First-principles data

Within r2SCAN molecular dynamics, the recoil ejection of Hf from the surface of clean (-111) surface of monoclinic HfO2 (Hf atom 0.91 Å below the topmost atom, with 6 Hf-O bonds to the surface, 17.38 eV recoil along the outward surface normal, 1.31 nm² cell, 0 K, single trajectory) is found to have a gain in potential energy (at 13.65 fs) of 2.00 eV, a gain in potential energy (at 25.26 fs) of 4.11 eV, a gain in potential energy (at 41.1 fs) of 6.55 eV, a gain in potential energy (at 58.99 fs) of 9.06 eV, a gain in potential energy (at 78.66 fs) of 10.49 eV and a gain in potential energy (at 108.3 fs) of 12.57 eV. One impact of a neutral 15 eV He atom on pristine W(100) (incidence: normal, impact parameters: 1.81 Å and 1.89 Å (two first-layer W atoms), slab temperature: 0 K, depth origin: topmost host atom, positive downward) was studied in r2SCAN molecular dynamics (remark: one trajectory, not a mean), where its gain in potential energy (at 301.3 fs) equals 10.21 eV. One impact of a neutral 25 eV Ar atom on initially adsorbate-free p(2×2) asymmetric-dimer Si(100) slab with F added at an areal density of 13.5 nm⁻² (incident along the normal, aimed at a point 0.1 Å from the middle of the widest gap between the top atoms, on a line that passes 1.44 Å from F 0.5 Å below the top and 0.89 Å from Si 3.5 Å below the top, slab at 0 K, depths below the host's highest atom, negative above it) was studied in r2SCAN molecular dynamics (remark: one trajectory, not a mean), where its gain in potential energy (at 38.7 fs) equals 3.58 eV, its gain in potential energy (at 46.1 fs) equals 8.03 eV, its gain in potential energy (at 55.5 fs) equals 14.50 eV, its gain in potential energy (at 181.6 fs) equals 16.28 eV, its gain in potential energy (at 358.5 fs) equals 12.40 eV and its gain in potential energy (at 469.5 fs) equals 11.19 eV. One impact of a neutral 25 eV Ar atom on (2×1)-reconstructed Si0.5Ge0.5(100) surface with every dimer atom capped by a single Cl (incident along the normal, aimed at a point 0.1 Å from the highest atom, which is Cl, on a line that passes 0.10 Å from Cl 2.0 Å above the top and 0.75 Å from Ge at the top, slab at 0 K, depths below the host's highest atom, negative above it) was studied in r2SCAN molecular dynamics (remark: one trajectory, not a mean), where its gain in potential energy (at 63.9 fs) equals 5.66 eV, its gain in potential energy (at 87.5 fs) equals 11.86 eV, its gain in potential energy (at 129.2 fs) equals 14.91 eV and its gain in potential energy (at 465.2 fs) equals 12.66 eV. Within r2SCAN molecular dynamics, one impact of a neutral 30 eV Ar atom on graphite(0001) (incident along the normal, on a line that passes 0.08 Å from C at the top and 1.36 Å from C at the top, slab at 0 K, depths below the host's highest atom, negative above it) (remark: one trajectory, not a mean) is found to have a gain in potential energy (at 69 fs) of 15.58 eV, a gain in potential energy (at 82.2 fs) of 11.67 eV, a gain in potential energy (at 93.3 fs) of 11.16 eV and a gain in potential energy (at 135.7 fs) of 12.16 eV. One impact of a neutral 14.3 eV Xe atom on pristine Pt(111) (incident angle 45° (0° = normal), undeflected path 1.69 Å from one Pt and 0.41 Å from a second, both in the top layer, sample at 0 K, depths referenced to the topmost host atom, negative outward) was studied in r2SCAN molecular dynamics (remark: one trajectory, not a mean), where its gain in potential energy (at 284.4 fs) equals 2.54 eV. One impact of a neutral 25 eV Ar atom on rearranged form of amorphous Si3N4 with NH2 and NH (incident along the normal, on a line that passes 1.32 Å from N 3.1 Å below the top and 1.86 Å from N 2.8 Å below the top, slab at 0 K, depths below the host's highest atom, negative above it) was studied in r2SCAN molecular dynamics (remark: one trajectory, not a mean; a learned potential made the glass), where its gain in potential energy (at 35.3 fs) equals 13.90 eV, its gain in potential energy (at 53.1 fs) equals 12.94 eV, its gain in potential energy (at 82.7 fs) equals 10.05 eV, its gain in potential energy (at 112.5 fs) equals 10.65 eV, its gain in potential energy (at 143.8 fs) equals 8.45 eV and its gain in potential energy (at 175 fs) equals 7.41 eV. Within r2SCAN molecular dynamics, the recoil ejection of O from the surface of α-cristobalite SiO2(101) with 4.9 Si-CH3 per nm² (O atom 2.45 Å below the topmost atom, with 2 O-Si bonds to the surface, 11.92 eV recoil along the outward surface normal, 1.63 nm² cell, 0 K, single trajectory) is found to have a gain in potential energy (at 4.61 fs) of 1.87 eV, a gain in potential energy (at 9.96 fs) of 5.38 eV, a gain in potential energy (at 15.84 fs) of 7.89 eV, a gain in potential energy (at 26.27 fs) of 9.26 eV, a gain in potential energy (at 39.77 fs) of 10.04 eV and a gain in potential energy (at 56.27 fs) of 10.20 eV. The recoil ejection of Cl from the surface of Cl/Ru(0001) at a coverage of 7.9 atoms/nm² (3.513 eV primary knock-on atom Cl in the topmost position, 3 Cl–Ru bonds to the slab, directed along the normal toward vacuum, 0.76 nm² cell, 0 K, one simulation) was studied in r2SCAN molecular dynamics, where its gain in potential energy (at 13.79 fs) equals 0.75 eV, its gain in potential energy (at 26.2 fs) equals 1.48 eV, its gain in potential energy (at 44.26 fs) equals 2.12 eV, its gain in potential energy (at 66.78 fs) equals 2.53 eV and its gain in potential energy (at 88.73 fs) equals 2.70 eV. One impact of a neutral 15 eV Ar atom on bare Mo(110) (incident along the normal, on a line that passes 0.87 Å from Mo at the top and 0.84 Å from Mo 2.1 Å below the top, slab at 0 K, depths below the host's highest atom, negative above it) was studied in r2SCAN molecular dynamics (remark: one trajectory, not a mean), where its gain in potential energy (at 166.5 fs) equals 4.69 eV and its gain in potential energy (at 292.5 fs) equals 3.69 eV. Within r2SCAN molecular dynamics, the recoil ejection of C from the surface of bare 4H-SiC(11-20) (kick along the outward normal to the C atom, which has 3 C-Si bonds to the surface and is outermost, 1.07 nm² cell at 0 K, one trajectory after a recoil of 10.97 eV) is found to have a gain in potential energy (at 4.13 fs) of 1.18 eV, a gain in potential energy (at 8.68 fs) of 3.56 eV, a gain in potential energy (at 13.15 fs) of 5.57 eV, a gain in potential energy (at 19.85 fs) of 6.99 eV, a gain in potential energy (at 27.96 fs) of 7.66 eV and a gain in potential energy (at 39.42 fs) of 8.61 eV. Within r2SCAN molecular dynamics, the recoil ejection of P from the surface of clean GaP(110) surface (P atom 0.01 Å below the topmost atom, with 3 P-Ga bonds to the surface, 8.15 eV recoil along the outward surface normal, 1.25 nm² cell, 0 K, single trajectory) is found to have a gain in potential energy (at 88.89 fs) of 6.27 eV.